Calculated properties

Calculations on the Mn-F pair (Mn on Al's site and F off-centre on a vacant Al site) in Al (Fm-3m) (108-site supercell, 4.40 Å apart, on lattice sites 4.88 Å apart, sharing 1 host neighbour, F beside 3 Al) with RPBE on rescaled r2SCAN geometries (remark: the same calculation in r2SCAN missed its lab check on indium's pairs in Cu and Ag; may include binding to the vacancy beside F; may not be converged with the k-mesh) yield a pair binding energy (positive when binding is favorable) of 0.018 eV.
With RPBE//r2SCAN+rVV10, we obtain for the reaction Ga* + 3 F* + iPrOH(g) → Ga vacancy + GaF2(OiPr)(g) + HF(g) at a top Ga atom (originally bonded to 5 F) on GaF3(01-12) at its fivefold site (in-plane supercell area: 2.01 nm2) (remark: r2SCAN+rVV10 missed its lab check on which materials etch) an overall ΔE per removed atom of 2.52 eV.
With LAK ΔSCF on r2SCAN geometries, we obtain for an O atom (neighbours Zn at 1.93 Å (which has 4 O), Ga at 2.01 Å (5 O), Ga at 2.09 Å (5 O), In at 2.16 Å (5 O); 2.53 Å from the defect) at an O vacancy holding one H (charge +1; as H on metal; the missing O was bonded to 2 In, 1 Ga and 1 Zn; nearest metals Ga at 2.1 Å, In at 2.2 Å, Zn at 2.3 Å, In at 2.9 Å and Ga at 3.5 Å) in amorphous indium gallium zinc oxide with an atomic ratio of In:Ga:Zn = 2:3:1 (remark: not checked against measurements; a learned potential made the glass; without the cell's charged background, about 0.2 eV higher per unit of positive charge) an O 1s core-level binding energy shift relative to the O average in the defect-free film of 0.29 eV.
Calculations on the etch step (*O)3SiF + HCl(g) → (*O)2SiClF + *OH (HCl breaking the Si-O back bond) on amorphous SiO2 with an areal fluorine density of 4.1 atoms/nm² (1.45 nm² slab cell, reaction at the Si with starting bonds of 1.56 Å to F and 1.61, 1.62 and 1.64 Å to O, of which the 1.64 Å one is cleaved) with HSE06-D3(BJ)//r2SCAN+rVV10 with a ωB97M-V cluster correction (remark: r2SCAN+rVV10 missed its lab check on barriers; one patch of a glass that a learned potential made; one site of one small amorphous model; the surface is metastable, as it has a lower form) yield an activation barrier relative to the adsorbed reactants of 1.61 eV, a TS energy relative to isolated reactants of 1.31 eV, a backward barrier of 1.98 eV and an overall activation barrier ΔE‡ (largest uphill difference between any state and a subsequent one) of 1.61 eV.
Calculations on the transition structure for the gas-phase insertion reaction between Si(CH3)4 and SiHCl to give CH3SiHClSi(CH3)2CH3 (on the S = 0 spin surface) with ωB97X-D3(BJ) yield an imag. freq. (abs. value) of 342 1/cm and a net charge of the first reactant fragment from Hirshfeld population analysis of 0.12 e.
With r2SCAN+rVV10, we obtain for one N2 molecule in non-crystalline Ta3N5 (most stable site in a single supercell, center 2.73 Å from the nearest unperturbed host atom, shortest guest–host distance d(N–Ta) = 2.56 Å, static) (remark: a learned potential made the glass; for the intact gas, which may also react with the glass) a highest harmonic vibrational wavenumber of the guest in the rigid glass of 2440 1/cm, a 2nd highest guest harmonic frequency in the frozen-host approximation of 280 1/cm, a 3rd highest harmonic normal-mode frequency of the gas species with the glass network fixed of 230 1/cm, a harmonic wavenumber ν̃ of the 4th highest guest mode in a rigid glass matrix of 200 1/cm, a harmonic wavenumber ν̃ of the 5th highest guest mode in a rigid glass matrix of 180 1/cm and a harmonic wavenumber ν̃ of the 6th highest guest mode in a rigid glass matrix of 100 1/cm.
Calculations on the reaction of WOCl4 with CH3SH to form WO(CH3S)Cl3 and HCl in the gas phase with CCSD(T)//ωB97X-D3(BJ) (remark: the same calculation in ωB97M-V missed its lab check on transition metals' reaction enthalpies) yield a ΔrH(298 K) of 2.0 kJ/mol.
Calculations on a regular Si-Si bond near the interface of SiO2 on Si(001) (model 2) (1.9 Å into the Si from interface 1, total charge 0, reaction: Si-Si + HF → Si-F + H-Si) with HISS (remark: one path at one site in one model; an end point may not be fully relaxed; not checked against measurements) yield a backward barrier of 2.75 eV.
Calculations on the Vac_Al–O_i pair in tetragonal Al3 Ta1 (I4/mmm) (vacancy at the 2b Wyckoff position of Al, Strukturbericht D0_22) with DFT-r2SCAN (remark: probably only metastable against splitting into two defects) yield an Ω_rel (supercell size: 256 sites) of 6.2 Å³, a separation between the defect atom and its nearest Al neighbour of 1.77 Å, an O–vacancy-centre distance of 2.14 Å and a Bader charge on the O point-defect atom of -1.71 e.
With DFT-r2SCAN, we obtain for Ru in solid solution in hexagonal Ti (P63/mmc) (remark: this method missed its lab check) an equilibrium activation energy for diffusion by the interstitial mechanism, relative to its most stable site of 1.57 eV.
Calculations on CoCl on Al/Co-terminated CoAl(110) with 17.6 preadsorbed Co atoms per nm² (periodic surface cell of 0.91 square nanometres) with optB88-vdW//rev-vdW-DF2 (remark: the same calculation in rev-vdW-DF2 missed its lab check on clean surfaces; an adsorbed state may be short-lived) yield a formation energy referenced to solid Co and gas-phase HCl and H2 of -0.95 eV.
Calculations on Ti_C in orthorhombic C1 N4 Si2 (Aea2) (Δμi = 0 for all elements, relative to the elemental phases) with DFT-HSE06 (remark: a hybrid suits this metal reservoir poorly; not checked against measurements) yield an E_form at the VBM (q = -3) of 13.58 eV and an E_form at the VBM (q = -4) of 19.28 eV.